First-principles data

Ga2AlB2As5(11-20) surface (space group No. 160), slab thickness = 7.5 Å / r²SCAN / valence band maximum below the vacuum level: 5.32 eV
Cd2PbGeP4 (space group I-4) / HSE / formation energy per atom: -0.04 eV atom⁻¹
Zr3CN2 (space group P-6m2), neutral C vacancy, 36-atom cell / r²SCAN / average outward breathing displacement of the defect's nearest neighbours: 0.067 angstrom / displacement d_max of the most displaced host atom: 0.111 angstrom
Ni5Ga2Si (space group I4/mmm) / SevenNet-0 (machine-learned potential) (remark: without LO-TO splitting) / maximum zone-center phonon frequency (no LO-TO splitting): 272 cm^-1
InCu3Au4Sn4(100) surface (space group No. 12), slab thickness = 6.6 Å / rev-vdW-DF2 (remark: doubtful: it includes the strain energy of another functional's geometry) / surface energy per unit area: 0.69 J/m^2
BaSrCrO4 (space group P21/m), (010) surface, 11.5 Å film / HSEsol / max. atomic spin moment m_s: 1.611 μ_B
Zn2SiO4-V, B_Si, 1 in every 4 substituted / BEEF-vdW / substitution energy E_sub: 3.87 eV
thortveitite (Sc2Si2O7) (space group C2/m), Se substituting for Si, 1 in 8 / HSE / substitution energy E_sub: 8.92 eV
Zr8GaCo3 (space group P422) / GGA-PBEsol / polycrystalline P-wave velocity: 4.560 km s⁻¹ / polycrystalline shear wave velocity: 1.744 km s⁻¹ / Debye temperature from elastic constants: 224.3 K
ThOI2 (space group R3m), sheet, 2 layers / r2SCAN+D3(BJ)-ATM / valence band maximum below the vacuum level: 6.06 eV
AgCu8(0001) surface (space group No. 148), slab thickness = 18.8 Å / r²SCAN / average DOS within approximately ±0.2 eV of the Fermi level: 0.302 states/eV per atom
LuSi2TaO8 (space group I-4m2), neutral O vacancy (site 2 of 2), 36-atom cell / DD-r2SCANH+SOC / calculated widest DOS gap near the Fermi level E_F: 3.650 eV / calculated E_gap (HOMO-LUMO): 3.650 eV
Pb5SSe2Te2 (space group C2/m) / HSE / calculated band-gap energy: 0.86 eV
Co8Ga (space group No. 139) / GGA-PBEsol / elastic modulus C13: 186.4 GPa / elastic modulus C33: 301.4 GPa / elastic modulus C44: 153.7 GPa / max. atomic spin moment m_s: 1.514 μ_B / Hill-averaged Poisson ratio: 0.304 / polycrystalline P-wave velocity: 6.194 km s⁻¹
NbSnPt2S8 (space group C2/m), neutral Sn interstitial, 24-atom cell, from the pure elements / r²SCAN (remark: doubtful: it includes the strain energy of another functional's geometry) / E_f: 1.38 eV
ZrCu4Al8 (space group No. 71), C_i^0, relative to the pure elements, supercell of 26 atoms / HSE (remark: doubtful: it includes the strain energy of another functional's geometry) / E_f: 0.85 eV
Na2CdGeO4(100) surface (space group No. 82), slab thickness = 7.7 Å / GGA-PBEsol / CBM depth below vacuum: 4.43 eV
TlZnCl3(001) surface (space group No. 12), slab thickness = 9.7 Å / HSE / valence band maximum below the vacuum level: 7.84 eV
KMnVF6 (space group P312), (11-20) surface, 5.5 Å film / r²SCAN / mean nearest-neighbour (NN) spacing: 1.953 angstrom / separation of the film's two opposite outermost atomic planes: 4.797 angstrom / shortest interatomic distance: 1.807 angstrom
FrK2H3 (space group No. 164) / GGA-PBEsol / cell volume per atom: 25.2 Å^3/atom
baddeleyite TiO2(010) surface, slab thickness = 4.9 Å / GGA-PBEsol / CBM depth below vacuum: 3.82 eV; vs measured: TiO2 (rutile, P42/mnm): electron affinity 3.9 eV (approximate)
Ni4ZnAl(100) surface (space group No. 12), slab thickness = 7.6 Å / HSE (remark: doubtful: it includes the strain energy of another functional's geometry) / surface energy per unit area: 2.05 J/m^2
Na2PdO3 (space group No. 12), Li_i^0, relative to the pure elements, supercell of 36 atoms / N12 (remark: doubtful: it includes the strain energy of another functional's geometry) / E_f: -0.12 eV
BaZrO3 (space group No. 140), Cr_Zr, 1 in every 8 substituted / r²SCAN (remark: doubtful) / substitution energy E_sub: 5.46 eV